Task: estimate the DFT (PBEsol) result for Ag6CuNiIn4 in #8.
Answer: V/N 17.2 Å^3/atom

Q: What does DFT (r2SCAN) give for Cs2NaInH6 in #225 (remark: without LO-TO splitting)?
A: The top zone-centre optical mode is 1342 cm^-1.

Q: What does HISS give for Sn7Se5Te2 in #166?
A: The V/N is 28.4 Å^3/atom.

Q: What does DFT (PBEsol) give for Mg5CdZn4Sn2 in #139 (+2.4% biaxial strain in the (001) plane)?
A: The V/N is 19.8 Å^3/atom.

Q: What does DFT (r2SCAN) give for ordered Ge0.125Si0.875 in #38?
A: The V/N is 20.4 Å^3/atom.

Task: estimate the DFT (PBEsol) result for Ga2Sc2AlN5 in #160 (at 6 GPa) (remark: without LO-TO splitting).
Answer: top zone-centre optical mode 731 cm^-1

Q: What does DFT (PBEsol) give for K2Ti2O5 in #12?
A: The ΔH_f is -2.74 eV per atom.

Task: estimate the revPBE0 result for AlNbO4 in #30.
Answer: computed minimum direct band gap 5.803 eV

Task: estimate the MS1 result for TiMo2TaSi4 in Pmm2 (-1.5% uniaxial strain along [010]).
Answer: DOS within ~0.2 eV of E_F 0.456 states/eV per atom, energy difference ΔE with respect to the unstrained lattice 2.830 meV/atom and axial stress under uniaxial loading (tensile positive) -3.933 GPa

Task: estimate the r²SCAN+rVV10 result for SnSi2P3 in P1.
Answer: V/N 22.5 Å^3/atom

Task: estimate the DFT (PBEsol) result for TiAgCuSn in #216 (on the lattice of TiRhCuSn) (remark: doubtful).
Answer: magnetization M 0.00 μ_B/atom

Task: estimate the PBEsol+D3(BJ) result for LiCuGa2S4 in #82 (remark: doubtful: it includes the strain energy of another functional's geometry).
Answer: ΔH_f -0.89 eV per atom

Task: estimate the r²SCAN+SOC result for RhCu2Al in #123.
Answer: DOS within ~0.2 eV of E_F 0.232 states/eV per atom and mean carrier speed at the Fermi energy 6.739 10⁵ m/s

Q: What does DFT (r2SCAN) give for PbHgTeSe in #8?
A: The V/N is 36.1 Å^3/atom.

Task: estimate the HSE12s result for InAl3PAs3 in #25 (at 4 GPa).
Answer: computed minimum direct band gap 1.917 eV

Task: estimate the DD-RSH-CAM result for NaPH2 in #44.
Answer: computed bandgap energy 3.53 eV